First-principles data

Q³ α-cristobalite SiO2(101) surface (4.9 SiOH nm⁻²), band of the Hf-O stretch of O bonded to Hf and In (mixed with the motion of the slab's own bonds; one mode per cell) at the reacting site after the step Hf-O-H* + InMe3 → Hf-O-InMe2* + CH4 (earlier: HfCl4 binds at O-H and loses Cl as HCl, then H2O replaces the grafted group's Cl with OH, releasing HCl (three times)), 1.6 nm² cell / rev-vdW-DF2 (remark: the product may have lower forms) / mean internuclear distance r of the bonds taking part in the stretch 1.951 Å
adsorbate-free rutile SnO2(110), band of the antisymmetric Sn-O stretch of O bonded to Hf and three Sn (the lower in wavenumber of 2 such; one mode per cell) at the reacting site after the step HfCl4 → HfCl3* + Cl*, 1.3 nm² cell / DFT (PBEsol) (remark: the product may have lower forms) / mean internuclear distance r of the bonds taking part in the stretch 2.126 Å
hydroxylated monoclinic HfO2(001), with 7.6 bridging OH per nm², band of the Hf-O stretch of OH bonded to three Hf (one mode per cell) at the reacting site after the step O-H* + HfCl4 → O-HfCl3* + HCl, 1.1 nm² cell / rev-vdW-DF2 (remark: the product may have lower forms) / mean internuclear distance r of the bonds taking part in the stretch 2.166 Å
bare Rh(111), band of the W-Cl stretch of Cl bonded to Rh and W (mixed with the Rh-Cl stretch of Cl bonded to Rh and W; one mode per cell) at the reacting site after the step WCl5 → WCl4* + Cl*, 1.0 nm² cell / r2SCAN+rVV10 (remark: the product may have lower forms) / mean internuclear distance r of the bonds taking part in the stretch 2.389 Å / Cartesian IFC between the bonded atoms in the bond direction 7.2 eV/Å² / contrib. of named motion to band 76 %
β-Si3N4(0001) covered with NH2 (6.0 nm⁻²) and NH (6.0 nm⁻²), band of the Si-N stretch of NH2 bonded to Si (3 modes per cell) at the reacting site before the step N-H* + RuCp2 → N-Ru(C5H5)* + CpH, 1.5 nm² cell / HSE06-D3(BJ) / mean internuclear distance r of the bonds taking part in the stretch 1.724 Å
bare Ge(100), with buckled dimers (p(2×2)), band of the Mo-Cl stretch of Cl bonded to Mo (one mode per cell) at the reacting site before the step MoO2Cl* → MoO2* + Cl* (earlier: MoO2Cl2 dissociates at its bond to Cl), 1.3 nm² cell / DFT (PBEsol) / mean internuclear distance r of the bonds taking part in the stretch 2.254 Å
pristine W(110) slab, band of the C-H stretch of CH bonded to two C and three W (one mode per cell) at the reacting site after the step RuCp2 → Ru(C5H5)* + C5H5*, 1.1 nm² cell / r2SCAN+rVV10 (remark: the product may have lower forms) / mean internuclear distance r of the bonds taking part in the stretch 1.109 Å / Cartesian IFC between the bonded atoms in the bond direction 26.8 eV/Å²
a-InGaZnO4 surface at a coverage of 6.9 OH/nm², band of the O-H stretch of hydrogen-bonded OH bonded to Si (one mode per cell) at the reacting site after the step O-SiH2(NEt2)* + H2O → O-SiH2(OH)* + HNEt2 (earlier: SiH2(NEt2)2 binds at O-H and loses NEt2 as HNEt2), 1.2 nm² cell / r2SCAN+rVV10 (remark: one small patch, and a learned potential made the glass; the product may have lower forms) / mean internuclear distance r of the bonds taking part in the stretch 0.998 Å / Cartesian IFC between the bonded atoms in the bond direction 33.3 eV/Å² / H···O H-bond distance 1.61 Å
fluorinated hexagonal La2O3(0001), with 15.0 F per nm², band of the symmetric La-F stretch of F bonded to two La (mixed with the antisymmetric La-F stretch of F bonded to four La; antisymmetric La-F stretch of F bonded to three La; one mode per cell), 1.2 nm² cell / rev-vdW-DF2 (remark: one of several forms of this termination) / mean internuclear distance r of the bonds taking part in the stretch 2.327 Å
hydroxyl-terminated α-Al2O3(0001) (15.3 μ-OH/nm²), band of the O-H stretch of hydrogen-bonded OH bonded to two Al (the lower in wavenumber of 2 such; one mode per cell) at the reacting site before the step O-H* + O-HfCl3* → (O)2HfCl2* + HCl (earlier: HfCl4 binds at O-H and loses Cl as HCl), 1.4 nm² cell / rev-vdW-DF2 / mean internuclear distance r of the bonds taking part in the stretch 0.985 Å
bare Ru(0001), band of the symmetric C-H stretch of CH3 bonded to O (one mode per cell) at the reacting site before the step OMe* → H2C=O* + H* (earlier: OMe is adsorbed alone), 1.0 nm² cell / rev-vdW-DF2 / mean internuclear distance r of the bonds taking part in the stretch 1.102 Å
Si(100)-(2×1), with one NH2 and one H on each dimer, and every NH2 on the same side of the row, band of the Si-H stretch of SiH bonded to three Si (one mode per cell) at the reacting site before the step N-H* + Hf(NEtMe)4 → N-Hf(NEtMe)3* + HNEtMe, 1.2 nm² cell / r2SCAN+rVV10 / mean internuclear distance r of the bonds taking part in the stretch 1.498 Å / Cartesian IFC between the bonded atoms in the bond direction 15.5 eV/Å²